{"compound": "Cr3Mo3Si2", "space_group": "R32, no. 155", "system": "1:1 superlattice", "method": "PBEsol", "N(E) within ~0.4 eV of EF [states/eV per atom]": 0.635}
{"compound": "TiAuGeSi", "space_group": "P4/nmm, no. 129", "method": "r²SCAN", "ΔHf [eV per atom]": -0.22}
{"compound": "LuVCo4", "space_group": "F-43m", "method": "MACE-MPA-0 (machine-learned potential)", "Poisson's ratio from the Hill-averaged bulk and shear moduli": 0.397, "polycrystalline longitudinal sound velocity [km s⁻¹]": 3.817, "polycrystalline transverse sound velocity [km s⁻¹]": 1.576, "Debye temperature (elastic) [K]": 222.8}
{"compound": "TiCuAu", "space_group": "P6/mmm, no. 191", "system": "1:1 superlattice", "method": "r²SCAN", "mean atomic volume [A^3/atom]": 15.3}